r2SCAN+rVV10 gives Ta3/Co(0001) (lowest form found, unreacted with the surface) (remark: this method missed its lab check) a binding energy per atom against isolated adatoms (positive if bound) of 0.28 eV, an energy to detach one atom as an isolated adatom of 0.90 eV, an energy per atom relative to the bulk metal of 1.46 eV and a binding energy per atom against free atoms (positive if bound) of 6.85 eV. scalar-relativistic r2SCAN predicts that a two-atom system of uncharged Mo and Sb in free space (lowest electronic state found) has an energy of the next electron configuration found above the lowest (1.3 Å apart) of 0.86 eV, an energy of the next electron configuration found above the lowest (1.4 Å apart) of 0.07 eV and an energy of the next electron configuration found above the lowest (1.6 Å apart) of 0.11 eV.